Calculated properties

LAK on r2SCAN geometries run on underdense amorphous InGaZnO4 of density 5.53 g/cm³, O atom (bonded to 2 Ga and 1 Zn; to 1 In, 1 Ga and 1 Zn without the defect; 2.17 Å from the defect) at an O vacancy (charge +2; the missing O was bonded to 1 Ga and 2 Zn; nearest metals Zn at 2.2 Å, Ga at 2.3 Å, Zn at 2.5 Å, Zn at 3.1 Å and Ga at 3.7 Å) (remark: such values missed their lab check; a learned potential made the glass) finished: ¹⁷O NMR quadrupolar coupling parameter C_Q = 5.81 MHz